compound; symmetry; theory; remark; highest optical phonon frequency at Γ [cm⁻¹]
cubic Si₄GeC₃; No. 215; PET-OMat-S (machine-learned potential); without LO-TO splitting; 662
monoclinic CaSeS; No. 9; MACE-MPA-0 (machine-learned potential); without LO-TO splitting; 275